## CaBi2ZrO6 (space group R3)
B1WC results
calculated widest band gap in the vicinity of the Fermi level: 4.432 eV
calculated E_LUMO − E_HOMO: 4.432 eV

## orthorhombic RbKS (space group Pnma, No. 62), calcium on the rubidium site, 1 in 8
PBEsol results
calculated widest band gap in the vicinity of the Fermi level: 1.784 eV
calculated E_LUMO − E_HOMO: 0.000 eV

## Ga3Al3As5Sb (space group Pm), Be substituting for Al (site 1 of 3), 1 in 12
PBEsol results
calculated widest band gap in the vicinity of the Fermi level: 0.342 eV
calculated E_LUMO − E_HOMO: 0.000 eV

## tetragonal Y2Sc3In3N8 (space group P-4m2, No. 115), neutral yttrium antisite on the indium site (site 3 of 3), 32-atom cell
TPSSh results
calculated widest band gap in the vicinity of the Fermi level: 1.547 eV
calculated E_LUMO − E_HOMO: 1.547 eV

## LiSr2AgO4 (space group P4/mmm), neutral Ag vacancy, 32-atom cell
PBE0 results
remark: doubtful
calculated widest band gap in the vicinity of the Fermi level: 1.789 eV

## chalcopyrite AgGaS2 (space group I-42d), Nb substituting for Ag, 1 in 8
LDA results
calculated widest band gap in the vicinity of the Fermi level: 0.928 eV
calculated E_LUMO − E_HOMO: 0.000 eV
lab value: undoped AgGaS2 (chalcopyrite, I-42d): band gap 2.55 eV

## zinc gallate spinel
sX-LDA results
calculated widest band gap in the vicinity of the Fermi level: 4.365 eV
calculated E_LUMO − E_HOMO: 4.365 eV

## monoclinic CuAlSTe (space group Cc, No. 9), selenium on the tellurium site, 1 in 10
DD-RSH-CAM results
calculated widest band gap in the vicinity of the Fermi level: 2.889 eV
calculated E_LUMO − E_HOMO: 2.889 eV